r2SCAN+rVV10 run on beta-BiI finished: lowest optical vibration at Γ = 22 cm⁻¹, highest vibration at Γ, with the longitudinal shift = 136 cm⁻¹, mean frequency of the polar vibrations = 63 cm⁻¹
r2SCAN+rVV10 run on hexagonal NaCuS (No. 194) finished: lowest optical vibration at Γ = 68 cm⁻¹, highest vibration at Γ, without the longitudinal shift = 278 cm⁻¹
r2SCAN+rVV10 run on rock salt LiF finished: lowest optical vibration at Γ = 331 cm⁻¹, highest vibration at Γ, with the longitudinal shift = 667 cm⁻¹
r2SCAN+D4 run on Bi2SeS2 (R-3m) finished: lowest optical vibration at Γ = 42 cm⁻¹, highest vibration at Γ, with the longitudinal shift = 259 cm⁻¹, mean frequency of the polar vibrations = 82 cm⁻¹
r2SCAN+rVV10 run on rhombohedral BiSbTeSe2 (No. 160) finished: lowest optical vibration at Γ = 47 cm⁻¹, highest vibration at Γ, with the longitudinal shift = 187 cm⁻¹, mean frequency of the polar vibrations = 61 cm⁻¹
r2SCAN+rVV10 run on cubic KNaSiF6 (No. 216) finished: lowest optical vibration at Γ = 70 cm⁻¹, highest vibration at Γ, with the longitudinal shift = 816 cm⁻¹
r2SCAN+rVV10 run on monoclinic Cd2ZnTeO6 (No. 14) finished: lowest optical vibration at Γ = 76 cm⁻¹, highest vibration at Γ, with the longitudinal shift = 716 cm⁻¹
r2SCAN+rVV10 run on KLiSiF6 (P-31c) finished: lowest optical vibration at Γ = 53 cm⁻¹, highest vibration at Γ, with the longitudinal shift = 845 cm⁻¹
r2SCAN+D4 run on rhombohedral GeI2 (No. 166) finished: lowest optical vibration at Γ = 57 cm⁻¹, highest vibration at Γ, with the longitudinal shift = 186 cm⁻¹
r²SCAN run on triclinic Mg5ScAl7Si5N18 (No. 1) finished: lowest optical vibration at Γ = 123 cm⁻¹, highest vibration at Γ, with the longitudinal shift = 1033 cm⁻¹, mean frequency of the polar vibrations = 474 cm⁻¹
r2SCAN+rVV10 run on tetragonal ordered Rb0.5Li0.5Cl (No. 129) finished: lowest optical vibration at Γ = 42 cm⁻¹, highest vibration at Γ, with the longitudinal shift = 431 cm⁻¹, mean frequency of the polar vibrations = 108 cm⁻¹
r2SCAN+rVV10 run on triclinic Ba3Hf3GeS10 (No. 2) finished: lowest optical vibration at Γ = 26 cm⁻¹, highest vibration at Γ, with the longitudinal shift = 446 cm⁻¹, mean frequency of the polar vibrations = 73 cm⁻¹
r2SCAN+rVV10 run on monoclinic NaAlSiO4 (No. 14) finished: lowest optical vibration at Γ = 53 cm⁻¹, highest vibration at Γ, with the longitudinal shift = 1184 cm⁻¹
r2SCAN+rVV10 run on tetragonal ZnSb2 (No. 96) finished: lowest optical vibration at Γ = 41 cm⁻¹, highest vibration at Γ, with the longitudinal shift = 201 cm⁻¹
r2SCAN+rVV10 run on monoclinic Li2AlCl5 (No. 4) finished: lowest optical vibration at Γ = 49 cm⁻¹, highest vibration at Γ, with the longitudinal shift = 547 cm⁻¹
r2SCAN+rVV10 run on monoclinic SbO(PO4) (No. 15) finished: lowest optical vibration at Γ = 58 cm⁻¹, highest vibration at Γ, with the longitudinal shift = 1203 cm⁻¹